1. Rb3CmP2S8 (P21): r2SCAN+rVV10 mean Rb Bader volume 27.7 Å3, mean atomic basin volume of curium from Bader analysis 19.3 Å3, mean P Bader volume 9.8 Å3, mean S Bader volume 31.0 Å3
2. Mg6Pd2Zn (P-3m1): r²SCAN mean Mg Bader volume 7.1 Å3, mean Pd Bader volume 44.7 Å3, mean Zn Bader volume 27.9 Å3
3. alpha-cristobalite silica (P41212): r²SCAN mean Si Bader volume 2.7 Å3, mean O Bader volume 19.1 Å3
4. WRh3 (P63/mmc): r²SCAN mean W Bader volume 13.1 Å3, mean Rh Bader volume 14.4 Å3
5. ZrNiIn (P-62m): r²SCAN mean Zr Bader volume 15.1 Å3, mean Ni Bader volume 17.6 Å3, mean In Bader volume 20.3 Å3
6. lanthanum nickel carbide (LaNiC2) (Cc): r²SCAN mean La Bader volume 19.7 Å3, mean Ni Bader volume 13.1 Å3, mean C Bader volume 11.1 Å3
7. Tl3DySb2S6 (C2/m): r2SCAN+rVV10 mean Tl Bader volume 29.1 Å3, mean Dy Bader volume 15.9 Å3, mean Sb Bader volume 20.0 Å3, mean S Bader volume 27.2 Å3
8. Cr2Ni5Rh2 (P-1): r²SCAN mean Cr Bader volume 10.0 Å3, mean Ni Bader volume 11.3 Å3, mean Rh Bader volume 15.1 Å3
9. Ta2CoP (P21/m): r²SCAN mean Ta Bader volume 13.9 Å3, mean Co Bader volume 13.3 Å3, mean P Bader volume 15.9 Å3
10. CaHfGeO5 (C2/c): r²SCAN mean Ca Bader volume 12.7 Å3, mean Hf Bader volume 9.8 Å3, mean Ge Bader volume 7.8 Å3, mean O Bader volume 15.2 Å3
11. NbCrCo (Imma): r²SCAN mean Nb Bader volume 14.6 Å3, mean Cr Bader volume 12.0 Å3, mean Co Bader volume 13.6 Å3
12. Y3Pd2Au (P4/mmm): r²SCAN mean Y Bader volume 15.6 Å3, mean Pd Bader volume 27.7 Å3, mean Au Bader volume 29.8 Å3
13. V3Ga (P4/mmm): r²SCAN mean V Bader volume 12.7 Å3, mean Ga Bader volume 17.2 Å3
14. Ag4Au4Te (I4/mmm): r²SCAN mean Ag Bader volume 16.6 Å3, mean Au Bader volume 19.4 Å3, mean Te Bader volume 23.1 Å3
15. La2PdPtGe4 (Amm2): r²SCAN mean La Bader volume 22.4 Å3, mean Pd Bader volume 20.3 Å3, mean Pt Bader volume 23.4 Å3, mean Ge Bader volume 20.3 Å3
16. KTl3(CO3)4 (R32): r²SCAN mean K Bader volume 18.7 Å3, mean Tl Bader volume 20.4 Å3, mean C Bader volume 3.6 Å3, mean O Bader volume 15.3 Å3